V2TiReS8 (Pmm2) by HSE06+D3(BJ) → net magnetic moment 0.09 μB per atom
double perovskite Sr2CrSbO6 (C2/m), parallel spin configuration by LDA → net magnetic moment 0.30 μB per atom
MnCo7 (P-6m2) by r2SCAN → net magnetic moment 2.00 μB per atom
NpP (Pm-3m) by PBEsol+SOC → net magnetic moment 1.69 μB per atom
Au4MnNiGe2S8 (Amm2) by r2SCAN → net magnetic moment 0.36 μB per atom
Fe8Co4SnGe3 (P-43m) by AM05 → net magnetic moment 1.29 μB per atom
B2 AlFe by PBEsol → net magnetic moment 0.35 μB per atom
Mn2CoSi3 (Cmmm) by PBEsol+SOC → net magnetic moment 0.00 μB per atom
Co3FePdNi3 (P4mm) by HSE06 → net magnetic moment 1.49 μB per atom
MnV5B8 (C2) by PBEsol → net magnetic moment 0.09 μB per atom
Fe2Pt3Ni7 (C2/m) by r2SCAN → net magnetic moment 1.10 μB per atom
TaMn2Ga (P4/mmm), under biaxial strain of +3.6% in the (001) plane by PBEsol+SOC → net magnetic moment 0.49 μB per atom
Mg4NiO5 (C2/m), parallel spin configuration by PBEsol → net magnetic moment 0.20 μB per atom
CrRh2Te4 (C2/m), -3% biaxial strain in the (100) plane, other dimensions held by r2SCAN → net magnetic moment 0.48 μB per atom
Fe2AgGa3 (P4/mmm), (100)-layered antiferromagnetic order by PBEsol → net magnetic moment 0.00 μB per atom
GdAgS2 (I41md) by BEEF-vdW → net magnetic moment 1.75 μB per atom